DFT results

Formula  Symmetry  Case  Theory  Remark  Result
monoclinic Rb₃VO(CO₃)(O₂)₂  Cm, no. 8  at 300 K  r2SCAN meta-GGA  -  lattice thermal conductivity (a) 0.67 W/(m K); lattice thermal conductivity (b) 0.75 W/(m K); lattice thermal conductivity (c) 0.89 W/(m K)
rhombohedral CsEr₆CI₁₂  R-3, no. 148  at 600 K  r²SCAN+rVV10  -  lattice thermal conductivity (a) 0.28 W/(m K); lattice thermal conductivity (b) 0.28 W/(m K); lattice thermal conductivity (c) 0.34 W/(m K)
monoclinic La₂MgPtO₆  P2₁/c, no. 14  at 300 K  r2SCAN meta-GGA  -  lattice thermal conductivity 5.0 W/(m K); isotopically pure lattice thermal conductivity 5.1 W/(m K); lattice thermal conductivity in 100 nm grains 3.2 W/(m K); lattice thermal diffusivity 1.9 mm²/s; isochoric heat capacity 2.64 MJ/(m³ K); heat capacity weighted anharmonic linewidth percent of frequency 2.2
monoclinic SrZnSb  C2/m, no. 12  at 300 K  r²SCAN+rVV10  -  lattice thermal conductivity (a) 3.0 W/(m K); lattice thermal conductivity (b) 2.4 W/(m K); lattice thermal conductivity (c) 1.6 W/(m K)
tetragonal SnVO₄  I4₁md, no. 109  at 300 K  r²SCAN+U  -  lattice thermal conductivity 5.0 W/(m K); isotopically pure lattice thermal conductivity 5.0 W/(m K); lattice thermal conductivity in 100 nm grains 3.8 W/(m K); lattice thermal diffusivity 1.8 mm²/s; isochoric heat capacity 2.80 MJ/(m³ K); heat capacity weighted anharmonic linewidth percent of frequency 4.1
Y6MnSi2S14  P3  at 600 K  r2SCAN meta-GGA  -  lattice thermal conductivity 1.1 W/(m K); isotopically pure lattice thermal conductivity 1.1 W/(m K); lattice thermal conductivity in 100 nm grains 0.96 W/(m K); lattice thermal diffusivity 0.58 mm²/s; isochoric heat capacity 1.93 MJ/(m³ K); heat capacity weighted anharmonic linewidth percent of frequency 4.5
trigonal Ca₃Bi₂  P-3m1, no. 164  at 600 K  r²SCAN+rVV10  -  lattice thermal conductivity 0.99 W/(m K); isotopically pure lattice thermal conductivity 0.99 W/(m K); lattice thermal conductivity in 100 nm grains 0.77 W/(m K); lattice thermal diffusivity 0.84 mm²/s; isochoric heat capacity 1.17 MJ/(m³ K); heat capacity weighted anharmonic linewidth percent of frequency 7.9
triclinic NiU₃O₁₀  P-1, no. 2  at 300 K  r²SCAN+U  -  lattice thermal conductivity (a) 4.7 W/(m K); lattice thermal conductivity (b) 5.2 W/(m K); lattice thermal conductivity (c) 4.3 W/(m K)
tetragonal Ti₂Pt₂InSb  I-42d, no. 122  at 300 K  r2SCAN meta-GGA  -  lattice thermal conductivity 14 W/(m K); isotopically pure lattice thermal conductivity 14 W/(m K); lattice thermal conductivity in 100 nm grains 6.2 W/(m K); lattice thermal diffusivity 6.9 mm²/s; isochoric heat capacity 1.97 MJ/(m³ K); heat capacity weighted anharmonic linewidth percent of frequency 0.59
trigonal TbCrTeO₆  P-31c, no. 163  at 300 K  r²SCAN+U  -  lattice thermal conductivity 11 W/(m K); isotopically pure lattice thermal conductivity 11 W/(m K); lattice thermal conductivity in 100 nm grains 7.0 W/(m K); lattice thermal diffusivity 4.5 mm²/s; isochoric heat capacity 2.45 MJ/(m³ K); heat capacity weighted anharmonic linewidth percent of frequency 0.79
orthorhombic Ba₂MnTe₃  Pnma, no. 62  at 300 K  r²SCAN+rVV10  -  lattice thermal conductivity 1.4 W/(m K); isotopically pure lattice thermal conductivity 1.4 W/(m K); lattice thermal conductivity in 100 nm grains 1.1 W/(m K); lattice thermal diffusivity 1.2 mm²/s; isochoric heat capacity 1.12 MJ/(m³ K); heat capacity weighted anharmonic linewidth percent of frequency 1.4
trirutile-type Li₂TiF₆  -  at 300 K  r2SCAN meta-GGA  -  lattice thermal conductivity 2.8 W/(m K); isotopically pure lattice thermal conductivity 2.8 W/(m K); lattice thermal conductivity in 100 nm grains 2.5 W/(m K); lattice thermal diffusivity 0.87 mm²/s; isochoric heat capacity 3.19 MJ/(m³ K); heat capacity weighted anharmonic linewidth percent of frequency 6.5
trigonal NaLiNb₂O₄  P-3m1, no. 164  at 600 K  r2SCAN meta-GGA  -  lattice thermal conductivity 8.6 W/(m K); isotopically pure lattice thermal conductivity 8.6 W/(m K); lattice thermal conductivity in 100 nm grains 7.3 W/(m K); lattice thermal diffusivity 2.3 mm²/s; isochoric heat capacity 3.77 MJ/(m³ K); heat capacity weighted anharmonic linewidth percent of frequency 3.9
orthorhombic PdCr₂O₆  Pnnm, no. 58  at 300 K  r²SCAN+U  -  lattice thermal conductivity (a) 19 W/(m K); lattice thermal conductivity (b) 37 W/(m K); lattice thermal conductivity (c) 33 W/(m K)
rhombohedral MgMn(CO₃)₂  R-3, no. 148  at 600 K  r²SCAN+U  -  lattice thermal conductivity (a) 4.5 W/(m K); lattice thermal conductivity (b) 4.5 W/(m K); lattice thermal conductivity (c) 3.7 W/(m K)
SnO  Pmn21  at 300 K  r²SCAN+rVV10  -  lattice thermal conductivity (a) 29 W/(m K); lattice thermal conductivity (b) 3.7 W/(m K); lattice thermal conductivity (c) 7.4 W/(m K)
monoclinic CsTi₂Cl₇  P2/c, no. 13  at 600 K  r²SCAN+U+rVV10  -  lattice thermal conductivity 0.57 W/(m K); isotopically pure lattice thermal conductivity 0.58 W/(m K); lattice thermal conductivity in 100 nm grains 0.53 W/(m K); lattice thermal diffusivity 0.37 mm²/s; isochoric heat capacity 1.57 MJ/(m³ K); heat capacity weighted anharmonic linewidth percent of frequency 6.6
Ba2Sc2O5  Pbam  at 300 K  r2SCAN meta-GGA  -  lattice thermal conductivity (a) 4.8 W/(m K); lattice thermal conductivity (b) 3.8 W/(m K); lattice thermal conductivity (c) 4.0 W/(m K)
orthorhombic BaVO₃Cl  Pnma, no. 62  at 300 K  r2SCAN meta-GGA  -  lattice thermal conductivity 2.4 W/(m K); isotopically pure lattice thermal conductivity 2.4 W/(m K); lattice thermal conductivity in 100 nm grains 2.1 W/(m K); lattice thermal diffusivity 1.2 mm²/s; isochoric heat capacity 1.93 MJ/(m³ K); heat capacity weighted anharmonic linewidth percent of frequency 2.7
hexagonal Sm₃BeCrS₇  P6₃, no. 173  at 600 K  r2SCAN meta-GGA  -  lattice thermal conductivity (a) 1.0 W/(m K); lattice thermal conductivity (b) 1.0 W/(m K); lattice thermal conductivity (c) 2.0 W/(m K)
D022 TiAl₃  I4/mmm, no. 139  at 600 K  r2SCAN meta-GGA  metallic, and in good metals electrons carry most of the heat; by r2SCAN, their part is 77 W/(m K) at 300 K; the lattice part leaves out scattering by electrons, so may be too high  lattice thermal conductivity (a) 21 W/(m K); lattice thermal conductivity (b) 21 W/(m K); lattice thermal conductivity (c) 9.5 W/(m K)
tetragonal Nb₂Co₂AlSb  I-42d, no. 122  at 300 K  r2SCAN meta-GGA  -  lattice thermal conductivity (a) 17 W/(m K); lattice thermal conductivity (b) 17 W/(m K); lattice thermal conductivity (c) 15 W/(m K)
rhombohedral KV(SO₄)₂  R-3, no. 148  at 600 K  r²SCAN+U  -  lattice thermal conductivity (a) 1.8 W/(m K); lattice thermal conductivity (b) 1.8 W/(m K); lattice thermal conductivity (c) 0.71 W/(m K)
triclinic Cu₂WO₄  P-1, no. 2  at 300 K  r2SCAN meta-GGA  -  lattice thermal conductivity (a) 1.6 W/(m K); lattice thermal conductivity (b) 0.93 W/(m K); lattice thermal conductivity (c) 1.2 W/(m K)